{"compound": "rhombohedral dibismuth tritelluride", "space_group": "R-3m", "system": "Ge(Bi)", "method": "r2SCAN+rVV10", "Bader charge of the Ge atom in charge state -1 [e]": 0.42}